According to PBEsol, a MgTaNbO6(100) slab (P-42_1m) (4.7 Å film) has a surface formation energy of 1.04 J/m^2. According to MACE-MPA-0 (machine-learned potential), a pyrite-type palladium diselenide(001) slab (9.3 Å film) has a surface formation energy of 0.19 J/m^2. At the PBE level, a L10 CoPt(110) slab (P4/mmm) (5.6 Å film) (remark: doubtful: it includes the strain energy of another functional's geometry) shows a surface formation energy of 2.39 J/m^2. At the PBE level, an ordered W0.5Mo0.5(010) slab (Cmmm) (4.5 Å film) shows a surface formation energy of 2.92 J/m^2. According to PW91, a ZnAl2(10-10) slab (P-3m1) (14.5 Å film) (remark: doubtful: it includes the strain energy of another functional's geometry) has a surface formation energy of 0.76 J/m^2. At the PBEsol level, an ordered Sn0.5Si0.5O2(100) slab (P-42_1m) (8.9 Å film) shows a surface formation energy of 1.07 J/m^2. According to SevenNet-l3i5 (machine-learned potential), the (100) surface of Ag2NiSn (Pmn21) (4.6 Å film) has a surface formation energy of 0.77 J/m^2. At the PET-MAD-S 1.6 (machine-learned potential) level, an ordered In0.2Al0.8P0.4As0.6(11-20) slab (R3m) (4.0 Å film) shows a surface formation energy of 0.64 J/m^2. According to PBEsol, the (100) surface of CoNiSi4 (Pmmn) (5.7 Å film) has a surface formation energy of 1.85 J/m^2. At the PET-MAD-S 1.6 (machine-learned potential) level, the (010) surface of monoclinic HfO2 (P21/c) (5.2 Å film) shows a surface formation energy of 2.77 J/m^2. At the SevenNet-l3i5 (machine-learned potential) level, a FeNi(11-20) slab (R-3m) (7.6 Å film) shows a surface formation energy of 1.86 J/m^2. At the SevenNet-0 (machine-learned potential) level, a LaMn2Si2(101) slab (I4/mmm) (3.8 Å film) shows a surface formation energy of 1.51 J/m^2. According to PBEsol, an ordered Sc0.4In0.4Al0.2N(010) slab (Imm2) (4.5 Å film) has a surface formation energy of 0.96 J/m^2. According to PBEsol, the (110) surface of zinc-blende AlP (F-43m) (11.6 Å film) has a surface formation energy of 0.99 J/m^2. According to PBEsol, a Hg3S2Te(11-20) slab (P3m1) (8.8 Å film) (remark: doubtful: it includes the strain energy of another functional's geometry) has a surface formation energy of 0.21 J/m^2. At the PBEsol level, an ordered Mg0.5Hg0.5O(11-20) slab (P3m1) (5.1 Å film) shows a surface formation energy of 0.71 J/m^2.